Calculated properties

r2SCAN + SOC predicts that holes in full-Heusler Ru2TiSn (remark: The undoped crystal's own electrons and holes change the coefficient by 10 μV/K or more up to 10¹⁹ per cm³ at 300 K, up to 10¹⁹ at 600 K and up to 10²⁰ at 900 K, and the second set's often at heavier doping and lower temperature too. Those values hang on the gap, and on giving electrons and holes the same relaxation time. HSE06 gives these bands a gap of 0.66 eV) has a highest power factor over relaxation time (300 K) of 6.6 ×10¹⁰ W/(m K² s), a highest power factor over relaxation time (600 K) of 15 ×10¹⁰ W/(m K² s) and a highest power factor over relaxation time (900 K) of 24 ×10¹⁰ W/(m K² s). r2SCAN+U gives Cr3(PO4)2 in P2_1/c (at 300 K) a frequency below which heat is carried in 100 nm grains (50%) of 85 cm-1 and a frequency below which heat is carried in 100 nm grains (90%) of 213 cm-1. r2SCAN + SOC gives conduction electrons in ZnSeO3 in Pnma a Seebeck coefficient at 300 K (doping 1e+18 per cm³) of -583 μV/K, a Seebeck coefficient at 300 K (doping 1e+19 per cm³) of -387 μV/K, a Seebeck coefficient at 300 K (doping 1e+20 per cm³) of -205 μV/K and a Seebeck coefficient at 300 K (doping 1e+21 per cm³) of -71 μV/K. r²SCAN gives YWN3 in R3c a static permittivity of 64.3. HSE06 + SOC predicts that conduction electrons in AgBiMo2O8 in I-4 has a highest power factor over relaxation time (300 K) of 10 ×10¹⁰ W/(m K² s), a highest power factor over relaxation time (600 K) of 25 ×10¹⁰ W/(m K² s) and a highest power factor over relaxation time (900 K) of 35 ×10¹⁰ W/(m K² s). r2SCAN + SOC gives holes in AgZnInSe3 in Cm (remark: The undoped crystal's own electrons and holes change the coefficient by 10 μV/K or more up to 10¹⁹ per cm³ at 600 K and up to 10¹⁹ at 900 K, and the second set's often at heavier doping and lower temperature too. Those values, of which some even have their sign reversed, hang on the gap, and on giving electrons and holes the same relaxation time. r2SCAN usually makes a gap too narrow. HSE06 gives these bands a gap of 0.93 eV) a Seebeck coefficient at 900 K (doping 1e+18 per cm³) of -117 μV/K, a Seebeck coefficient at 900 K (doping 1e+19 per cm³) of 220 μV/K, a Seebeck coefficient at 900 K (doping 1e+20 per cm³) of 269 μV/K and a Seebeck coefficient at 900 K (doping 1e+21 per cm³) of 91 μV/K. HSE06 + SOC predicts that holes in BaGa2Sb2O7 in R32 has a Seebeck coefficient at 300 K (doping 1e+18 per cm³) of 556 μV/K, a Seebeck coefficient at 300 K (doping 1e+19 per cm³) of 359 μV/K, a Seebeck coefficient at 300 K (doping 1e+20 per cm³) of 176 μV/K and a Seebeck coefficient at 300 K (doping 1e+21 per cm³) of 69 μV/K. r²SCAN predicts that KTaO3 in Pm-3m has a nearest neighbours (Ta–O) of 2.00 Å and a nearest neighbours (K–O) of 2.82 Å. r2SCAN+rVV10 gives InOBr in Pmmn a nearest neighbours (In–O) of 2.13 Å and a nearest neighbours (In–Br) of 2.67 Å. r2SCAN+U gives Mg3NiO4 in Cmmm (at 600 K) a lattice thermal conductivity (a) of 15 W/(m K), a lattice thermal conductivity (b) of 13 W/(m K) and a lattice thermal conductivity (c) of 16 W/(m K). r²SCAN predicts that MgAg2In in Fm-3m has a highest phonon frequency of 218 cm-1, a mean phonon frequency of 116 cm-1, a Debye temperature of the mean phonon frequency of 223 K, a widest phonon gap of 62 cm-1, a zero point energy of 21.6 meV/atom and an isochoric specific heat at 298 K of 0.272 J/(g K). r²SCAN predicts that Tb3ReO7 in Amm2 (at 300 K) has a frequency below which heat is carried (50%) of 48 cm-1 and a frequency below which heat is carried (90%) of 173 cm-1. r2SCAN+U predicts that CoAuO2 in P6_3/mmc (at 600 K) has a median speed (heat carriers along the worst direction) of 2.3 km/s and a median lifetime (heat carriers along the worst direction) of 20 ps. HSE06 + SOC gives AlB2-type ZrB2 a undoped Seebeck coefficient (300 K) of -10 μV/K, a undoped Seebeck coefficient (600 K) of -20 μV/K and a undoped Seebeck coefficient (900 K) of -29 μV/K. r²SCAN gives Tb2Ni2Al in Immm a mean on site force constant (Tb) of 91 N/m, a mean on site force constant (Ni) of 69 N/m and a mean on site force constant (Al) of 108 N/m. r²SCAN gives FeAs4 in C222_1 a static permittivity of 30.9. r2SCAN + SOC gives electrons in Ga3AlP4 in P-43m a Seebeck coefficient at 900 K (doping 1e+18 per cm³) of -683 μV/K, a Seebeck coefficient at 900 K (doping 1e+19 per cm³) of -485 μV/K, a Seebeck coefficient at 900 K (doping 1e+20 per cm³) of -292 μV/K and a Seebeck coefficient at 900 K (doping 1e+21 per cm³) of -133 μV/K. r2SCAN + SOC predicts that electrons in Cu2BeSnSe4 in I-4 (remark: The undoped crystal's own electrons and holes change the coefficient by 10 μV/K or more up to 10¹⁸ per cm³ at 600 K and up to 10¹⁹ at 900 K, and the second set's often at heavier doping and lower temperature too. Those values hang on the gap, and on giving electrons and holes the same relaxation time. r2SCAN usually makes a gap too narrow. HSE06 gives these bands a gap of 1.12 eV) has a highest power factor over relaxation time (with a coefficient of at least 100 microvolt per K, 300 K) of 4.9 ×10¹⁰ W/(m K² s). r2SCAN+rVV10 gives BiAsSe in Pnma (at 300 K) a lattice thermal conductivity (a) of 1.6 W/(m K), a lattice thermal conductivity (b) of 4.6 W/(m K) and a lattice thermal conductivity (c) of 1.2 W/(m K). r2SCAN and r2SCAN+rVV10 gives MgInBr3 in Pnma an electronic permittivity of 4.53, an ionic permittivity of 14.5, a refractive index of 2.13, a birefringence of 0.058, a reflectance below the gap of 0.130 and an electronic polarisability of 18.2 Å³ per formula unit. r²SCAN predicts that La2Ti4O11 in C2/c has a rms displacement along one axis at 298 K (La) of 0.075 Å, a rms displacement along one axis at 298 K (Ti) of 0.071 Å and a rms displacement along one axis at 298 K (O) of 0.085 Å. r²SCAN predicts that K3Cu2O4 in Cmcm (at 600 K) has a frequency below which heat is carried (50%) of 61 cm-1 and a frequency below which heat is carried (90%) of 376 cm-1. r2SCAN + SOC gives YCuOSe in P4/nmm a undoped conductivity over relaxation time (a, 900 K) of 0.00018 ×10¹⁸ per Ω m s and a undoped conductivity over relaxation time (c, 900 K) of 7.8e-05 ×10¹⁸ per Ω m s. r²SCAN predicts that Ba2PtTiO6 in Fm-3m (at 600 K) has a median free path (heat carriers) of 18 nm, a median speed (heat carriers) of 3.2 km/s and a median lifetime (heat carriers) of 4.6 ps. r2SCAN and HSE06 gives Ba2CuSi2O7 in P-42_1m an electronic permittivity of 2.93, an ionic permittivity of 5.69, a refractive index of 1.71, a birefringence of 0.042, a reflectance below the gap of 0.069 and an electronic polarisability of 17.1 Å³ per formula unit. r²SCAN gives Sr2YAlS5 in Cmc2_1 (remark: signs depend on the cell's orientation) a piezoelectric stress coefficient (e15) of 0.11 C/m², a piezoelectric stress coefficient (e24) of 0.05 C/m², a piezoelectric stress coefficient (e31) of 0.01 C/m², a piezoelectric stress coefficient (e32) of 0.21 C/m² and a piezoelectric stress coefficient (e33) of 0.01 C/m². r²SCAN gives Zn2(AsO4)(OH) in P-1 a nearest neighbours (H–O) of 0.97 Å, a nearest neighbours (As–O) of 1.68 Å and a nearest neighbours (Zn–O) of 1.96 Å. r2SCAN + SOC predicts that conduction electrons in ScAuGe in P6_3mc (remark: The undoped crystal's own electrons and holes change the coefficient by 10 μV/K or more up to 10²¹ per cm³ at 300 K, up to 10²¹ at 600 K and up to 10²¹ at 900 K, and the second set's often at heavier doping and lower temperature too. Those values, of which some even have their sign reversed, hang on the overlap, and on giving electrons and holes the same relaxation time. r2SCAN can close a real gap. HSE06 gives these bands no gap) has a Seebeck coefficient at 300 K (doping 1e+18 per cm³) of -6 μV/K, a Seebeck coefficient at 300 K (doping 1e+19 per cm³) of -7 μV/K, a Seebeck coefficient at 300 K (doping 1e+20 per cm³) of -14 μV/K and a Seebeck coefficient at 300 K (doping 1e+21 per cm³) of -48 μV/K. r2SCAN + SOC predicts that holes in GaAl2P3 in Cc has a Seebeck coefficient at 300 K (doping 1e+18 per cm³) of 568 μV/K, a Seebeck coefficient at 300 K (doping 1e+19 per cm³) of 372 μV/K, a Seebeck coefficient at 300 K (doping 1e+20 per cm³) of 189 μV/K and a Seebeck coefficient at 300 K (doping 1e+21 per cm³) of 57 μV/K. r2SCAN + SOC gives conduction electrons in HoOCl in P4/nmm a highest power factor over relaxation time (300 K) of 13 ×10¹⁰ W/(m K² s), a highest power factor over relaxation time (600 K) of 47 ×10¹⁰ W/(m K² s) and a highest power factor over relaxation time (900 K) of 82 ×10¹⁰ W/(m K² s). r2SCAN+rVV10 gives InTeSe3 in P21/m a volume of 27.9 Å³/atom. r2SCAN+rVV10 predicts that La4N2Te2S in C2/m has a rms displacement along one axis at 0 K (La) of 0.035 Å, a rms displacement along one axis at 0 K (N) of 0.059 Å, a rms displacement along one axis at 0 K (Te) of 0.040 Å and a rms displacement along one axis at 0 K (S) of 0.052 Å.